DFT-LDA run on AlSe2 (P1) finished: calculated direct band gap = 1.132 eV
HSE12s+SOC run on HfNi6Ge6 (P6/mmm), +1.5% biaxial strain in the (0001) plane, other dimensions held finished: calculated electronic band gap = 0.00 eV
HSE06 hybrid DFT run on Y6WO12 (No. 148), at 12 GPa finished: strong-absorption edge at α = 10 × 10⁴ cm⁻¹ = 5.079 eV, optical reflectivity at a wavelength of 589 nm = 11.96 %, refractive index at 589 nm = 2.057, extinction coefficient at 589 nm = 0.000, refractive index at 193 nm = 2.075, extinction coefficient at 193 nm = 0.482
PET-OMAD-S (machine-learned potential) run on Y3In3ZrTe8 (R-3m) finished: bulk modulus = 27 GPa
BEEF-vdW run on Ag3TlTiS4 (No. 215) finished: calculated electronic band gap = 1.50 eV
PBEsol+DMFT run on Pt3Ni (No. 123) finished: largest long-lived d-shell local moment in the paramagnetic state = 0.336 μB, largest equal-time local magnetic moment of any d shell = 1.063 μB, quasiparticle mass enhancement = 1.305
HSE06+D3(BJ) run on PtTa2Te6 (No. 12), at 0.5 GPa finished: average DOS within approximately ±0.2 eV of the Fermi level = 0.309 states/eV per atom
DFT-LDA run on methane (No. 217) finished: average electron effective mass = 0.63 m0
SevenNet-0 (machine-learned potential) run on ordered V3Sn0.5Ge0.5 (No. 200) finished: longitudinal wave velocity of the polycrystalline aggregate = 5.639 km/s, polycrystalline transverse sound velocity = 2.602 km/s, Debye temperature ΘD from the average sound velocity = 358.5 K
N12 run on Pb6SSe4Te (No. 156) finished: V/N = 29.3 Å3/atom
MACE-MPA-0 (machine-learned potential) run on Fe5Sn7 (I4mm) finished: Hill shear modulus = 38.48 GPa, VRH Young's modulus = 99.63 GPa, elastic tensor component C11 = 132.3 GPa, elastic tensor component C12 = 71.61 GPa, elastic tensor component C13 = 48.17 GPa, elastic tensor component C33 = 129.4 GPa
HSEsol run on Au2CoSn (No. 216) finished: average DOS within approximately ±0.2 eV of the Fermi level = 0.205 states/eV per atom, spin polarization near the Fermi level = -13.59 %, max. atomic spin moment ms = 1.974 μB
HSE06+D3 run on COSe (No. 160), at 2 GPa finished: relative volume variation = -20.90 %
r2SCAN meta-GGA run on ScSbS (No. 129), on the lattice of ScAsS finished: nearest-neighbor distance averaged over all atoms = 2.576 Å, average distance from the Sb site to its 4 nearest neighbors = 2.603 Å
HSE06 hybrid DFT run on Mg3La3Pt2Pd (No. 189) (remark: doubtful: it includes the strain energy of another functional's geometry) finished: formation energy = -0.93 eV/atom
GFN1-xTB (tight binding) run on WCoNi2Si5 (Imm2) (remark: doubtful: it relaxed to a cell whose proportions differ from the given one's by over 8%) finished: V/N = 15.3 Å3/atom